Calculated properties

## C16 Zr2Ni [No. 140], +0.75% uniaxial strain along [110]
EAM (force field) results
lowest optical phonon at the zone centre (negative if imaginary): 95.45 cm⁻¹

## Ru2AlGa [No. 123]
hybrid DFT (HSE06) results
lowest optical phonon at the zone centre (negative if imaginary): 100.5 cm⁻¹